First-principles data

HfZr2TiO8 in #21; r2SCAN; heat of formation: -3.68 eV per atom
Lu4SnGeTe2 in #82; OFR2; mean atomic volume: 36.5 Å^3/atom
ZrTa3Al2C2 in #156; LDA; average DOS within approximately ±0.4 eV of the Fermi level: 0.330 states/eV per atom
MgBe2Se3 in Cc, (010) surface, 5.8 Å film; HSE06; surface formation energy: 0.51 J/m²
cubic perovskite barium ruthenate in #221; optB88-vdW; average DOS within approximately ±0.4 eV of the Fermi level: 0.684 states/eV per atom; DOS spin polarization near EF: -0.91 %; largest on-site spin moment: 0.924 μ_B
TaRu6Ga5 in Cmmm; rMS-RPBEl (remark: doubtful: it includes the strain energy of another functional's geometry); heat of formation: -0.44 eV per atom
Pb7Se5Te2 in C2/m, neutral Te vacancy, 42-atom cell, from the pure elements; PBEsol; defect formation enthalpy ΔHf: 2.00 eV
Rb5CuSb2 in #166, K dopant on a Rb site (next to 8 Rb and 6 Sb), substitution level 1/20; r2SCAN; calculated largest energy gap near the Fermi level: 1.096 eV; calculated E_LUMO − E_HOMO: 1.096 eV
B2 PdAl, Co dopant on an Al site, substitution level 1/16; PBEsol (remark: doubtful); substitutional energy: 1.77 eV
Sr2CuSi2O7 in P-421m; N12; calculated largest energy gap near the Fermi level: 2.728 eV; calculated E_LUMO − E_HOMO: 0.312 eV
HfTi2C3 in I4/mmm; r2SCAN; average DOS within approximately ±0.2 eV of the Fermi level: 0.124 states/eV per atom
Ti3SnN in #63, Fe dopant on a Ti site (15-fold site), substitution level 1/18; HSE06; DOS spin polarization near EF: -5.59 %; total magnetic moment per cell: 3.32 μ_B; largest on-site spin moment: 3.185 μ_B
HfTaNb4B8 in #12; PET-OMat-S (machine-learned potential); heat of formation: -0.81 eV per atom
SrAsO3 in #12; PBEsol+D3; calculated VBM–CBM gap: 0.63 eV
Cs3K2AgSb2 in #12; SevenNet-0 (machine-learned potential); mean atomic volume: 43.4 Å^3/atom
Sc5ZrRh6 in #65, (010)-oriented surface, 13.5 Å thick; HSE06; work function Φ: 3.94 eV
Y5Sb3 in P63/mcm, neutral Sb vacancy, 32-atom cell, Sb-rich; r2SCAN; defect formation enthalpy ΔHf: 4.40 eV
ZrTaSi in #139; r2SCAN+SOC; calculated VBM–CBM gap: 0.00 eV
AgInGa2 in #123, Zn dopant on an Ag site, substitution level 1/8; r2SCAN; cell parameter a: 3.093 Å; c-axis length: 8.167 Å; average bond length at the dopant site (12 nearest neighbors): 2.899 Å; relative change in mean atomic volume: -0.298 %
Mg3Gd2Ni2 in #65, (110)-oriented surface, 11.4 Å thick; HSE06; calculated VBM–CBM gap: 0.00 eV
BaCo2Ga5 in #71, (010)-oriented surface, 6.9 Å thick; PBEsol; work function Φ: 3.88 eV
CuFeSb in #166, Co dopant on a Fe site, substitution level 1/8; HSE12; average DOS within approximately ±0.4 eV of the Fermi level: 0.237 states/eV per atom; DOS spin polarization near EF: 12.36 %; total magnetic moment per cell: 20.59 μ_B; largest on-site spin moment: 2.998 μ_B
LaCu2Sb2S2O4 in #69, Mn dopant on a Cu site, substitution level 1/6; rVV10; average DOS within approximately ±0.4 eV of the Fermi level: 0.277 states/eV per atom; DOS spin polarization near EF: 43.10 %; total magnetic moment per cell: 2.984 μ_B; largest on-site spin moment: 3.045 μ_B
Ba4Sr2Ca3 in #12; r2SCAN; heat of formation: 0.03 eV per atom